Calculated properties

Within r2SCAN+rVV10//rev-vdW-DF2, the surface reaction N2O_ads → NO_ads + N_ads on Ir(111) with 7.8 × 10¹⁴ cm⁻² of preadsorbed CO (surface cell area 1.03 nm²) (remark: the same calculation in rev-vdW-DF2 missed its lab check on clean surfaces' barriers; the barrier may be too high, as the path starts above the reactants' lowest state; the layer rearranges into a higher form than its reference, and a lower one may exist) is found to have an ETS − E(separately adsorbed products) of 1.63 eV, an ETS relative to the gas-phase reactant of 0.26 eV and a transition-state energy relative to that on the clean surface, both referenced to the gas phase of 0.62 eV. the reaction SiH3CH3* → CH3* + SiH3* on Co/Si-terminated CoSi(100) precovered with 1.9 (EtCp) per nm² (surface cell area 1.56 nm²) was studied in r2SCAN+rVV10//rev-vdW-DF2 (remark: the same calculation in rev-vdW-DF2 missed its lab check on clean surfaces' barriers; the slab's lower magnetic state isn't used), where its ETS − E(separately adsorbed products) equals 1.26 eV and its ETS relative to the gas-phase reactant equals -0.34 eV. Within optB88-vdW//rev-vdW-DF2, the reaction Al(CH3)* → Al* + CH3* on Al-terminated Al3Ti(110) precovered with 5.7 Al(CH3) per nm² (1.4 nm² cell) (remark: the same calculation in rev-vdW-DF2 missed its lab check on clean surfaces' barriers; the layer rearranges into a lower form than its reference; the layer has a lower arrangement that the search missed; the barrier may be too high, as the path starts above the reactants' lowest state; the saddle has no imaginary mode on a rigid slab; the search may have missed a lower arrangement of the layer) is found to have an ETS − E(separately adsorbed products) of 0.67 eV. Within rev-vdW-DF2, the reaction SiH4* → SiH3* + H* on Si-terminated TaSi2(10-12) precovered with 6.5 I per nm² (1.53 nm² cell) (remark: this method missed its lab check on clean surfaces' barriers; the surface itself rearranges; the layer rearranges into a higher form than its reference, and a lower one may exist; an adsorbed state may be short-lived; the barrier may be far too high, as the path may not begin at the reactant's lowest pose; the search may have missed a lower arrangement of the layer; getting through the layer probably has a higher barrier) is found to have an ETS − E(separately adsorbed products) of 0.40 eV. Within rev-vdW-DF2, the surface reaction CH3CH2I_ads → CH2CH2I_ads + H_ads on Mo(110) with 2.9 × 10¹⁴ cm⁻² of preadsorbed (CH3)3CN (surface cell area 1.75 nm²) (remark: this method missed its lab check on clean surfaces' barriers; an adsorbed state may be short-lived; the barrier may be too high, as the path starts above the reactants' lowest state; the path may rise further; only an estimate, as no saddle converged; further bonds break past the saddle) is found to have an ETS − E(separately adsorbed products) of 0.96 eV. the reaction AlH(CH3)2* → AlH(CH3)* + CH3* on Al-terminated RuAl(100) precovered with 2.5 (EtCp) per nm² (1.61 nm² cell) was studied in RPBE//rev-vdW-DF2 (remark: the layer rearranges into a higher form than its reference, and a lower one may exist; the barrier may be too high, as the path starts above the reactants' lowest state; the search may have missed a lower arrangement of the layer; the barrier may be too low, as DFT didn't follow the whole path), where its ETS − E(separately adsorbed products) equals 1.26 eV. the reaction NiCp(NO)* → Ni(cyclo[CCHCHCHCH])(NO)* + H* on Ni-terminated δ-Ni2Si(100) (axes b < a < c) precovered with 15.3 Si per nm² (surface cell area 1.05 nm²) was studied in r2SCAN+rVV10//rev-vdW-DF2 (remark: the same calculation in rev-vdW-DF2 missed its lab check on clean surfaces' barriers; the surface itself rearranges; an adsorbed state may be short-lived; a lower path, on which other bonds change too, may exist), where its ETS − E(separately adsorbed products) equals 2.62 eV. Within r2SCAN+rVV10//rev-vdW-DF2, Si2H6* → SiH3SiH2* + H* on the Si-terminated NiSi2(111) surface with 5.2 CH2CHCH2/nm² preadsorbed (surface cell area 1.15 nm²) (remark: the same calculation in rev-vdW-DF2 missed its lab check on clean surfaces' barriers; the surface itself rearranges; the layer rearranges into a higher form than its reference, and a lower one may exist; the layer has a lower arrangement that the search missed; counts from the reactant's rearranged layer; the search may have missed a lower arrangement of the layer) is found to have an ETS − E(separately adsorbed products) of 1.90 eV. Within optB88-vdW//rev-vdW-DF2, SiH4(ad) → SiH3(ad) + H(ad) on RuSi(110) (CsCl prototype, Ru/Si-terminated) with TMM precoverage 2.1 nm⁻² (0.97 nm² cell, tmm: trimethylenemethane) (remark: the same calculation in rev-vdW-DF2 missed its lab check on clean surfaces' barriers) is found to have an ETS − E(separately adsorbed products) of 0.44 eV and an ETS relative to the gas-phase reactant of -1.18 eV. Within rev-vdW-DF2, the reaction Si3H8* → SiH3SiH2* + SiH3* on Si-terminated CoSi2(111) precovered with 1.8 PF3 per nm² (1.12 nm² cell) (remark: this method missed its lab check on clean surfaces' barriers; an adsorbed state may be short-lived) is found to have an ETS − E(separately adsorbed products) of 2.08 eV. bond cleavage in SiH2I2* forming SiH2I* + I* on Si-terminated tetragonal WSi2(112) after preadsorption of 5.6 I atoms nm⁻² (surface cell area 1.24 nm²) was studied in RPBE//rev-vdW-DF2 (remark: the surface itself rearranges; the layer rearranges into a higher form than its reference, and a lower one may exist; an adsorbed state may be short-lived; the layer has a lower arrangement that the search missed; may include a further rebuilding of the surface), where its ETS − E(separately adsorbed products) equals 0.84 eV. Within optB88-vdW//rev-vdW-DF2, the dissociation of SiBr4* into SiBr3* and Br* on the Si-terminated Mo3Si(110) surface precovered with 11.8 Si atoms/nm² (surface cell area 1.35 nm²) (remark: the same calculation in rev-vdW-DF2 missed its lab check on clean surfaces' barriers; the surface itself rearranges; the saddle is mainly another motion than the bond's breaking) is found to have an ETS − E(separately adsorbed products) of 1.38 eV. Within r2SCAN+rVV10//rev-vdW-DF2, the dissociation of SiH2I2* into SiH2I* and I* on the Si-terminated NbSi2(10-12) surface precovered with 13.7 Si atoms/nm² (surface cell area 1.53 nm²) (remark: the same calculation in rev-vdW-DF2 missed its lab check on clean surfaces' barriers; the surface itself rearranges; the layer has a lower arrangement that the search missed) is found to have an ETS − E(separately adsorbed products) of 1.56 eV. the reaction SiH2Cl2* → SiH2Cl* + Cl* on Si-terminated PtSi(011) (axes b < a < c) precovered with 6.3 Cl per nm² (1.58 nm² cell) was studied in rev-vdW-DF2 (remark: this method missed its lab check on clean surfaces' barriers; the layer rearranges into a higher form than its reference, and a lower one may exist; the surface itself rearranges; the barrier may be too high, as the path starts above the reactants' lowest state), where its ETS − E(separately adsorbed products) equals 1.51 eV. the reaction HCOOH* → HCO* + OH* on Ru(0001) precovered with 1.9 (MeCp) per nm² (surface cell area 1.59 nm²) was studied in rev-vdW-DF2 (remark: this method missed its lab check on clean surfaces' barriers; an adsorbed state may be short-lived), where its ETS − E(separately adsorbed products) equals 0.94 eV. Within RPBE//rev-vdW-DF2, the reaction N2H4* → 2 NH2* on Rh(211) precovered with 1.7 hfac per nm² (1.78 nm² cell, hfac: hexafluoroacetylacetonate) (remark: the layer has a lower arrangement that the search missed; the search may have missed a lower arrangement of the layer) is found to have an ETS − E(separately adsorbed products) of 2.23 eV. the reaction Al(CH3)3* → Al(CH3)2* + CH3* on Al-terminated θ-CuAl2(001) precovered with 2.2 dmap per nm² (1.83 nm² cell, dmap: 1-dimethylamino-2-propoxide) was studied in rev-vdW-DF2 (remark: this method missed its lab check on clean surfaces' barriers; the surface itself rearranges; the layer rearranges into a higher form than its reference, and a lower one may exist; getting through the layer probably has a higher barrier), where its ETS − E(separately adsorbed products) equals 0.73 eV. Within optB88-vdW//rev-vdW-DF2, the reaction SiH2Cl2* → SiH2Cl* + Cl* on Si-terminated MnP-type RhSi(011) (axes b < a < c) precovered with 8.8 Cl per nm² (surface cell area 1.58 nm²) (remark: the same calculation in rev-vdW-DF2 missed its lab check on clean surfaces' barriers; the layer rearranges into a higher form than its reference, and a lower one may exist; an adsorbed state may be short-lived) is found to have an ETS − E(separately adsorbed products) of 1.57 eV. the reaction Al(CH3)3* → Al(CH3)2* + CH3* on Al/Sc-terminated Al3Sc(111) precovered with 2.5 Me-amd per nm² (2.03 nm² cell, Me-amd: N,N'-dimethylacetamidinate) was studied in RPBE//rev-vdW-DF2 (remark: the barrier may be too high, as the path starts above the reactants' lowest state; the surface itself rearranges; the layer rearranges into a higher form than its reference, and a lower one may exist; the top lies below the separated reactants or products), where its ETS − E(separately adsorbed products) equals -0.48 eV and its ETS relative to the gas-phase reactant equals 0.75 eV. Within RPBE//rev-vdW-DF2, the reaction H2* → 2 H* on Si-terminated IrSi(011) (axes b < a < c) precovered with 15.3 Si per nm² (1.57 nm² cell) (remark: the surface itself rearranges; the layer is metastable) is found to have an ETS − E(separately adsorbed products) of 2.06 eV. SiH2I2* dissociation into SiHI2* and H* on the Si-terminated (112) surface of tetragonal MoSi2 with 5.6 preadsorbed I atoms per nm² (surface cell area 1.24 nm²) was studied in optB88-vdW//rev-vdW-DF2 (remark: the same calculation in rev-vdW-DF2 missed its lab check on clean surfaces' barriers; the surface itself rearranges; the layer rearranges into a higher form than its reference, and a lower one may exist; the barrier may be far too high, as the path may not begin at the reactant's lowest pose; the search may have missed a lower arrangement of the layer), where its ETS − E(separately adsorbed products) equals 1.28 eV. Within rev-vdW-DF2, the decomposition of Al(CH3)2Cl* to Al(CH3)2* + Cl* over Al/Ni-terminated NiAl(110) in the presence of coadsorbed CH3 (7.5 nm⁻²) (surface cell area 0.94 nm²) (remark: this method missed its lab check on clean surfaces' barriers; the layer rearranges into a higher form than its reference, and a lower one may exist; an adsorbed state may be short-lived; the layer has a lower arrangement that the search missed; the barrier may be far too high, as the path may not begin at the reactant's lowest pose) is found to have an ETS − E(separately adsorbed products) of 0.79 eV. adsorbed SiH2I2 → adsorbed SiHI2 + adsorbed H on Ni/Si-terminated NiSi(111) bearing 0.6 iPr-dad ligands per nm² (1.54 nm² cell, iPr-dad: 1,4-diisopropyl-1,4-diazabutadiene) was studied in r2SCAN+rVV10//rev-vdW-DF2 (remark: the same calculation in rev-vdW-DF2 missed its lab check on clean surfaces' barriers; a lower path, on which other bonds change too, may exist; further bonds break past the saddle), where its ETS − E(separately adsorbed products) equals 1.46 eV and its ETS relative to the gas-phase reactant equals -0.84 eV. the reaction NH* → H* + N* on Al/Co-terminated CoAl(110) precovered with 6.6 Al(CH3) per nm² (0.91 nm² cell) was studied in RPBE//rev-vdW-DF2 (remark: the barrier may be too high, as the path starts above the reactants' lowest state; the layer rearranges into a higher form than its reference, and a lower one may exist), where its ETS − E(separately adsorbed products) equals 1.65 eV and its transition-state energy relative to that on the clean surface, both referenced to the gas phase equals 1.40 eV. Within r2SCAN+rVV10//rev-vdW-DF2, SiH3Cl* → SiH3* + Cl* on Si-terminated C54-TiSi2(111) with preadsorbed N(CH3)2 at 3.7 nm⁻² (surface cell area 1.36 nm²) (remark: the same calculation in rev-vdW-DF2 missed its lab check on clean surfaces' barriers; the layer rearranges into a higher form than its reference, and a lower one may exist) is found to have an ETS − E(separately adsorbed products) of 0.99 eV, an ETS relative to the gas-phase reactant of 0.47 eV and a transition-state energy relative to that on the clean surface, both referenced to the gas phase of 0.53 eV.